{"formula": "tetragonal CsRh2As2", "sg": "I4/mmm", "case": "r2SCAN structure", "xc": "r2SCAN + SOC + Boltzmann transport with a constant relaxation time", "remark": "the same calculation in r2SCAN missed its lab check on Hall coefficients for a constant mean free path; so anisotropic that a polycrystal's value can lie far from the mean", "normal Hall coefficient at 295 K (low field along a, negative for n-type conduction) [×10⁻¹⁰ m³/C]": -3.26, "normal Hall coefficient at 295 K in a weak magnetic field parallel to c (negative for n-type conduction) [×10⁻¹⁰ m³/C]": -6.34, "low-field ordinary Hall constant at 295 K, averaged over field directions (positive if hole-like) [×10⁻¹⁰ m³/C]": -4.29}
{"formula": "the aqueous oxidation of the Ge-Si bond of GeH(OH)2-SiH3 (a cluster model of SiGe) by H2O2", "case": "3 further explicit waters, etchant at 1 mol/L, multistep oxidation", "xc": "ωB97M-V/SMD//B3LYP-D4", "remark": "this method missed its lab check", "electronic energy of the fourth transition state relative to the separated reactants (Si-O breaks and 3 H transfers) [kJ/mol]": 13.4, "electronic energy of the fourth intermediate relative to the separated reactants (with the bond broken and nothing in its place) [kJ/mol]": -52.2, "electronic energy of the fifth transition state relative to the separated reactants (Ge-O forms, O-O breaks and 3 H transfers) [kJ/mol]": 32.0, "electronic energy of the exit-channel complex relative to the separated-reactant asymptote [kJ/mol]": -500.1}
{"formula": "surface reaction CH3CHCH2_ads → CH2CHCH2_ads + H_ads on single-crystal Mo(111)", "xc": "RPBE//rev-vdW-DF2", "remark": "not checked against measurements", "reaction energy with each species adsorbed separately [eV]": -0.27}
{"formula": "bare Cu(111) versus amorphous SiO2 with 4.1 OH per nm²", "case": "initial uptake of pentakis(dimethylamido)tantalum after the inhibitor bis(dimethylamino)dimethylsilane (100 Pa; a layer with a one-molecule gap in each cell wherever it stays), precursor at 10 Pa", "xc": "transition-state theory on optB88-vdW//r2SCAN+rVV10 (no better than guessing on published processes)", "remark": "r2SCAN+rVV10 missed its lab check on sticking probabilities; first steps on ideal surfaces, not a film's selectivity; one patch of a glass that a learned potential made; the slab has a lower form; this approach missed its lab check on selectivity; uptake on Cu(111) may be too high; uptake on SiO2 may be too high", "base-10 logarithm of the uptake rate on Cu(111) relative to SiO2 at 150 °C": 0.0, "base-10 logarithm of the uptake rate on Cu(111) relative to SiO2 at 250 °C": -0.1, "base-10 logarithm of the uptake rate on Cu(111) relative to SiO2 at 350 °C": -0.4}
{"formula": "monoclinic HfO2", "case": "complex formed by Cu at an interstitial site and Hf-site Mg (Cu_{i}–Mg_{Hf}), in its lowest form at each charge", "xc": "hybrid DFT (HSE06)", "remark": "the supercell may bias an open shell's anisotropy; not checked against measurements", "ε(0/-1) − E_VBM at ΔV/V = -1.5% (hydrostatic) [eV]": 3.204, "ε(0/-1) − E_VBM at ΔV/V = +1.5% (hydrostatic) [eV]": 3.164, "defect level E(0/-1) − Ev, (001) biaxial strain of -2% [eV]": 3.191, "defect level E(0/-1) − Ev, (001) biaxial strain of +2% [eV]": 3.191, "defect level E(0/-1) − Ev, uniaxially stressed along [100] to -1% strain [eV]": 3.193, "defect level E(0/-1) − Ev, uniaxially stressed along [100] to +1% strain [eV]": 3.171}
{"formula": "interstitial H at the coincidence interface of RuAl(110) with Si-terminated 3C-SiC(111)", "case": "one solute atom per 1.64 nm², matched at 13:20 surface cells, rotated by 16.1°, SiC strained by 0.8% and -1.3%", "xc": "DFT (r2SCAN)", "remark": "not checked against measurements; an idealized interface, with no sites tried inside the SiC", "ΔEFS of an interstitial solute, bulk RuAl site to RuAl fracture surface (negative if bound) [eV]": -1.11}
{"formula": "β-Si3N4(0001) slab terminated by 6.0 NH2 and 6.0 NH per square nanometer of surface", "case": "C atom (in C3H12HfN3; bonded to 2 H, N and C) of the adsorbed product of the step N-Hf(NH2)(NEtMe)2* + NH3 → N-Hf(NH2)2(NEtMe)* + HNEtMe (earlier: Hf(NEtMe)4 binds at N-H and loses NEtMe as HNEtMe, then NH3 replaces the grafted group's NEtMe with NH2, releasing HNEtMe), coverage 0.67 per nm²", "xc": "r2SCAN+rVV10", "remark": "the product may have lower forms", "interatomic distance between bonded C and H atoms [Å]": 1.10, "interatomic distance between bonded C and N atoms [Å]": 1.45, "C–C bond length [Å]": 1.52, "z − z(top heavy atom of the adsorbate-free surface) [Å]": 2.9}
{"formula": "gaseous GaCl(NC4H8)", "case": "name: chloro(pyrrolidino)gallium", "xc": "ωB97M-V//ωB97X-D3(BJ)", "remark": "not checked against measurements", "adiabatic electron affinity (EA_a) [eV]": 2.43}
{"formula": "hexagonal MoNiP2", "sg": "P63/mmc", "case": "r2SCAN structure", "xc": "r2SCAN + SOC", "average carrier speed at the Fermi level [×10⁵ m/s]": 4.86}
{"formula": "clean (100) surface of TiN", "case": "N atom (bonded to 2 C and Zr, and to Ti of the surface; N-C 1.46 Å, N-Zr 2.20 Å, N-surface Ti 2.27 Å) of intact adsorbed ZrCp(NMe2)3, coverage 0.86 per nm²", "xc": "r2SCAN ΔSCF on r2SCAN+rVV10 geometries", "remark": "its lab check passed, but had no case like this", "EB(N 1s) (EF = 0, calibrated to one experimental line) [eV]": 399.31, "N 1s BE shift from the substrate signal [eV]": 2.09, "N 1s core-level shift excluding final-state screening, relative to the same line of the substrate [eV]": 1.10, "N 1s XPS shift due to final-state effects, measured from the substrate's own peak [eV]": 0.99}
{"formula": "single Cr atom on freestanding 1T-ZrS2 monolayer with one S vacancy in the top S layer", "xc": "RPBE on r2SCAN+rVV10 geometries", "remark": "not checked against measurements", "out-of-plane diffusion barrier across the sheet from the top side, from the landing site [eV]": 2.52, "through-layer migration barrier for an atom landing on the lower face, relative to its landing site [eV]": 2.37}
{"formula": "Cl at the Σ11 (113)[1-10] symmetric tilt grain boundary in fcc Ir", "case": "substituting for Ir, 1.17 solute atoms per nm²", "xc": "r2SCAN + Landauer transport", "remark": "this method missed its lab check on pure metals' clean boundaries; may not be converged", "ΔRA relative to the clean boundary [fΩ m²]": 0.065, "specific resistance (resistance × area) [fΩ m²]": 0.349, "electron reflection coefficient R (mean) [%]": 41.6, "specific Landauer conductance (per unit area) [×10¹⁵ S/m²]": 1.190}
{"formula": "rutile phase of TiO2", "case": "(110) film strained 25% of the way to the lattice of MoO2, space group Imma, the ideal rutile cell's axes a ≤ b", "xc": "DFT (PBEsol)", "remark": "the same calculation in PBEsol on the r2SCAN+rVV10 structure missed its lab check", "ε∞,aa": 7.04, "ε∞ along b": 7.04, "ε^∞_cc": 8.69}
{"formula": "vanadium interstitial in amorphous Ti37Al27C36", "case": "relaxed from the largest voids, mean over sites", "xc": "DFT (r2SCAN)", "remark": "not checked against measurements; a learned potential made the glass; the glass settled further at some sites", "solution energy with bulk vanadium as the reference state [eV]": 0.28}
{"formula": "Rb + Pd system (two neutral atoms in free space)", "case": "lowest electronic state found, spin-unrestricted", "xc": "scalar-relativistic r2SCAN", "net number of unpaired electrons at 0.3 Å": 1, "net number of unpaired electrons at 0.35 Å": 1, "net number of unpaired electrons at 0.45 Å": 3, "net number of unpaired electrons at 0.5 Å": 1, "net number of unpaired electrons at 0.6 Å": 1, "net number of unpaired electrons at 0.7 Å": 1}
{"formula": "AlEt3 adsorbed on bare Si0.5Ge0.5(100), with buckled dimers (p(2×2))", "case": "coverage 0.82 per nm², reacted: split into AlC4H10 (on Ge) and C2H5 (on Si), 1 Al-C bond opened", "xc": "ωB97M-V//r2SCAN+rVV10", "remark": "the same calculation in r2SCAN+rVV10 missed its lab check; one random arrangement of the alloy; counts from the monomer, though the vapour can be largely dimers; other products may be lower", "energy change on reactive adsorption of the gas-phase molecule (negative if exothermic) [eV]": -2.94}
{"formula": "alpha-quartz SiO2", "sg": "P3221", "case": "Ir on Si's site, charge 0, spin 3/2, about C1 symmetry, nucleus: O with 2 Si at 1.61 Å, 3.57 Å from the atom with the most spin", "xc": "PBEsol on HSE06 geometries", "¹⁷O Fermi contact term [MHz]": -2.45, "¹⁷O anisotropic HFCC A_aniso (A∥ = A_iso + 2A_aniso) [MHz]": -0.49, "nuclear quadrupole coupling constant of ¹⁷O [MHz]": -5.36, "site spin magnetisation (Voronoi-cell integration) [electrons]": 0.008}
{"formula": "orthorhombic HfSi2", "sg": "Cmcm", "case": "0.2 at.% excess Si", "xc": "PBEsol + dilute-defect thermodynamics", "remark": "the same calculation in r2SCAN missed its lab check on diffusion in compounds", "total effective barrier to diffusion via V_Si in the a direction at 300 °C, formation and migration included [eV]": 2.54, "Ea = E_f + Em for diffusion along [100] mediated by Hf antisite-vacancy pairs at 300 °C, effective value [eV]": 7.11, "Ea,eff(Si_i, ∥a, 300 °C), formation plus migration [eV]": 3.89}
{"formula": "amorphous oxide with a metal composition of In:Ga:Zn = 1:2:1", "case": "O atom (bonded to 1 In, 1 Ga and 1 Zn at 1.86 to 2.15 Å), defect-free, quenched sample 1", "xc": "DFT (r2SCAN)", "remark": "such values missed their lab check; a learned potential made the glass", "NQCC C_Q for ¹⁷O [MHz]": 5.76, "quadrupole asymmetry parameter η": 0.05}
{"formula": "amorphous oxide with a metal composition of In:Ga:Zn = 4:2:3", "case": "O atom (bonded to 3 In and 1 Zn; 3.51 Å from the defect) at an O vacancy (charge +2; the missing O was bonded to 3 In and 1 Ga; nearest metals In at 2.0 Å, In at 2.4 Å, In at 2.7 Å, Ga at 2.9 Å and In at 3.2 Å)", "xc": "DFT (r2SCAN)", "remark": "not checked against measurements; a learned potential made the glass; without the cell's charged background, about 0.2 eV higher per unit of positive charge; with the core hole its sign may differ", "initial-state chemical shift of the O 1s binding energy from its mean in the defect-free film [eV]": -0.01, "initial-state O 1s core-level shift (CLS) from the same atom's binding energy in the pristine structure [eV]": 0.49}
{"formula": "amorphous oxide with a metal composition of In:Ga:Zn = 1:3:6", "case": "Ga atom (neighbours O at 1.79, 1.86 and 1.86 Å; nearest metal Zn at 2.55 Å; 1.63 Å from the defect) with the most spin in its sphere at an O vacancy (charge +1; the missing O was bonded to 1 Ga and 2 Zn; nearest metals Ga at 1.6 Å, Zn at 1.7 Å, Zn at 2.6 Å, Ga at 3.0 Å and Zn at 3.7 Å)", "xc": "HSE06 on r2SCAN geometries", "remark": "a learned potential made the glass; this form is never the stable one in HSE06", "s-orbital spin population in the atom's PAW sphere [electrons]": 0.057, "np↑ − np↓ within the atomic PAW sphere [electrons]": 0.105, "net spin of d character in the atom's projector augmented-wave sphere [electrons]": 0.017}
{"formula": "product complex of the gas-phase protolysis IrF6 + HN(CH3)2 → Ir(N(CH3)2)F5 + HF", "case": "quartet", "xc": "ωB97X-D3(BJ)", "molar entropy at 298 K and 1 bar referenced to the isolated reactants [J/(mol K)]": -115.4, "sum of Hirshfeld atomic charges Σq over the fragment from reactant 1 [e]": -0.51, "total spin population on the atoms of the first reactant": 2.09}
{"formula": "Si(CH3)3–OH + HF·H3O⁺ (aqueous Si–O cleavage, low-k OSG cluster model)", "case": "3 further explicit waters, etchant at 1 mol/L, its parts already together, direct path with no adduct", "xc": "ωB97M-V/C-PCM//B3LYP-D4", "remark": "this method missed its lab check", "activation free energy at 25 °C (largest rise from the reactants or any earlier minimum) [kJ/mol]": 53.6, "log₁₀(k_TST/s⁻¹) per bond (25 °C, [preassociated etchant] = 1 M)": 3.4}
{"formula": "CH3CHO on Co(0001)", "xc": "rev-vdW-DF2", "remark": "this method missed its lab check on binding energies", "adsorption Gibbs free energy ΔG_ads(T, p) at T = 200 °C and p = 10 Pa, harmonic approximation [eV]": 0.37, "adsorption Gibbs free energy ΔG_ads(T, p) at T = 300 °C and p = 10 Pa, harmonic approximation [eV]": 0.64, "adsorption Gibbs free energy ΔG_ads(T, p) at T = 400 °C and p = 10 Pa, harmonic approximation [eV]": 0.91}